Simulation summary

At the DFT-r2SCAN level, Ag$_{6}$TeSe$_{6}$ in R-3m shows a density of states within about 0.4 eV of the Fermi level of 0.426 states/eV per atom.

According to vdW-DF2, SrZn$_{2}$Pd$_{3}$ in P6/mmm has a density of states within about 0.4 eV of the Fermi level of 0.316 states/eV per atom and a highest zone-centre vibration of the computed cell of 203.6 cm⁻¹.

At the AM05 level, Sr$_{2}$PdPtAg$_{2}$Ge$_{4}$ in C222 shows a density of states within about 0.4 eV of the Fermi level of 0.461 states/eV per atom.

According to DFT-HSE06, Ti$_{2}$MnIn in Cmmm has a density of states within about 0.4 eV of the Fermi level of 0.338 states/eV per atom.

At the DFT-r2SCAN level, SrCaPd$_{2}$Au$_{8}$ in Imm2 shows a density of states within about 0.4 eV of the Fermi level of 0.270 states/eV per atom, a shear modulus (Hill average) of 37.49 GPa, a Young's modulus (Hill average) of 101.3 GPa, a highest zone-centre vibration of the computed cell of 200.6 cm⁻¹, an energy of mixing from SrPdAu4 and CaPdAu4 in the P-6m2 structure of -1.345 meV/atom and a Poisson's ratio (Hill average) of 0.351.

At the DFT-PBEsol level, L10-ordered IrMn (uniaxially strained by +0.75% along [001]) shows a density of states within about 0.4 eV of the Fermi level of 0.987 states/eV per atom, a highest zone-centre vibration of the computed cell of 287.6 cm⁻¹, a largest spin moment on one atom of 2.000 μB, an energy relative to the unstrained cell of 0.814 meV/atom and a uniaxial stress, positive in tension of 2.526 GPa.

At the DFT-PBEsol level, antiperovskite Mn4N in Pm-3m shows a density of states within about 0.4 eV of the Fermi level of 0.940 states/eV per atom, a spin polarisation near the Fermi level of 44.37 % and a largest spin moment on one atom of 3.066 μB. In experiments on it, the ordered moment is 0.9 μB (perovskite type, for Mn, Mn(f) site, antiparallel to Mn(e)).

At the r²SCAN+SOC level, Mg$_{2}$CdSc$_{6}$Hg$_{3}$ in Cmmm (fixed Mg$_{2}$CdSc$_{6}$Zn$_{3}$ cell) shows a density of states within about 0.4 eV of the Fermi level of 0.865 states/eV per atom.